DFT results

DFT (r2SCAN) predicts that a neutral H interstitial in HfZr3O8 in Pmm2 (24-atom cell, from the pure elements) has a defect formation enthalpy ΔHf of 3.06 eV.

RPBE predicts that a neutral Se vacancy in Cd4Se3S in P-43m (32-atom cell, from the pure elements) (remark: doubtful: it includes the strain energy of another functional's geometry) has a defect formation enthalpy ΔHf of 2.78 eV.

DFT (PBE) gives the point defect H_i (q = 0) in MoN in P6_3/mmc (32-atom cell, Mo-rich) a defect formation enthalpy ΔHf of 1.76 eV.

DFT-LDA gives the point defect Cd_Te (q = 0) in ordered CdTe0.5Se0.5 in C222 (under -3.6% of biaxial strain in the (110) plane ({100} on the underlying cubic axes), 32-atom cell, from the pure elements) (remark: doubtful: it includes the strain energy of another functional's geometry) a defect formation enthalpy ΔHf of 2.63 eV.

DFT (PBE) predicts that the point defect Pt_S (q = 0) in a sheet of PtSSe (36-atom cell, from the pure elements) (remark: doubtful: it includes the strain energy of another functional's geometry) has a defect formation enthalpy ΔHf of 2.06 eV.

PET-MAD-S 1.6+D3(BJ) (machine-learned potential) predicts that the point defect Te_Mo (q = 0) in ordered W0.5Mo0.5Se1.5Te0.5 in P3m1 (24-atom cell, from the pure elements) has a defect formation enthalpy ΔHf of 4.94 eV.

SevenNet-0 (machine-learned potential) predicts that the point defect v_Al (q = 0) (next to 6 Al and 6 Nb) in Al2Nb3HfC2 in P3m1 (32-atom cell, from the pure elements) has a defect formation enthalpy ΔHf of 2.33 eV.

MACE-MPA-0+D3(BJ) (machine-learned potential) gives a neutral Se-on-S antisite in Ga4Se3S in P3m1 (32-atom cell, from the pure elements) a defect formation enthalpy ΔHf of 0.16 eV.

DFT (PBEsol) predicts that the point defect v_As (q = 0) (site 2 of 5) in In6PAs5 in P1 (24-atom cell, from the pure elements) has a defect formation enthalpy ΔHf of 2.31 eV.

PBE+D3 gives the point defect v_Te (q = 0) (site 3 of 3) in ordered Sb2Se0.5Te2.5 in P-1 (30-atom cell, from the pure elements) (remark: doubtful: it includes the strain energy of another functional's geometry) a defect formation enthalpy ΔHf of 1.56 eV.

DFT (r2SCAN) predicts that the point defect Hf_Co (q = 0) in CuCoHf2 in P4/mmm (32-atom cell, from the pure elements) (remark: doubtful: it includes the strain energy of another functional's geometry) has a defect formation enthalpy ΔHf of 1.39 eV.

DFT (PBE) gives the point defect Si_Mg (q = 0) in ordered Mg2Sn0.5Si0.5O4 in F-43m (28-atom cell, from the pure elements) (remark: doubtful: the cell isn't fully relaxed) a defect formation enthalpy ΔHf of 3.95 eV.

DFT (r2SCAN) predicts that the point defect v_Al (q = 0) (next to 6 Al and 8 Ru) in Al3Ru2 in I4/mmm (45-atom cell, Ru-rich) has a defect formation enthalpy ΔHf of 3.35 eV.

r2SCAN+D4 predicts that the point defect Bi_In (q = 0) (next to 1 Bi and 3 P) in In2Al2P3Bi in Pm (32-atom cell, from the pure elements) has a defect formation enthalpy ΔHf of 1.94 eV.

PBE+D3(BJ) predicts that the point defect v_Te (q = 0) (next to 3 Sb) in a sheet of BiSbSeTe2 (35-atom cell, from the pure elements) (remark: doubtful: it includes the strain energy of another functional's geometry) has a defect formation enthalpy ΔHf of 1.56 eV.

DFT (PBE) gives the point defect v_Al (q = 0) (next to 8 Al, 3 Nb and 1 Ta) in ordered Ta0.5Nb0.5Al3 in C2/m (24-atom cell, from the pure elements) (remark: doubtful: it includes the strain energy of another functional's geometry) a defect formation enthalpy ΔHf of 2.60 eV.

DFT (PBE) gives the point defect v_Ge (q = 0) (site 1 of 3) in ordered Ge1.5Si1.5N4 in Pm (28-atom cell, from the pure elements) (remark: doubtful: it includes the strain energy of another functional's geometry) a defect formation enthalpy ΔHf of 8.57 eV.

SevenNet-l3i5 (machine-learned potential) gives the point defect v_Lu (q = 0) in LuScSbBi in R3m (28-atom cell, from the pure elements) a defect formation enthalpy ΔHf of 2.68 eV.

PET-OMat-S (machine-learned potential) gives the point defect v_P (q = 0) in filled skutterudite Fe4LaP12 (34-atom cell, from the pure elements) a defect formation enthalpy ΔHf of 3.25 eV.

PW91 gives the point defect H_i (q = 0) in B20 CrSi (32-atom cell, Cr-rich) (remark: doubtful: it includes the strain energy of another functional's geometry) a defect formation enthalpy ΔHf of 0.26 eV.

DFT-LDA gives the point defect v_Ga (q = 0) in β-GaSe in P6_3/mmc (32-atom cell, Se-rich) (remark: doubtful: it includes the strain energy of another functional's geometry) a defect formation enthalpy ΔHf of 1.43 eV.

PBE+D3(BJ) predicts that the point defect v_Si (q = 0) (site 1 of 2) in SiP2 in Pbam (48-atom cell, P-rich) has a defect formation enthalpy ΔHf of 2.48 eV.

DFT (PBE) gives the point defect v_N (q = 0) (site 5 of 6) in AlSc2Y3N6 in P3m1 (36-atom cell, from the pure elements) a defect formation enthalpy ΔHf of 3.17 eV.

PET-MAD-S 1.6 (machine-learned potential) gives a neutral Mo vacancy (site 2 of 2) in W2Mo3 in C2/m (25-atom cell, W-rich) a defect formation enthalpy ΔHf of 3.12 eV.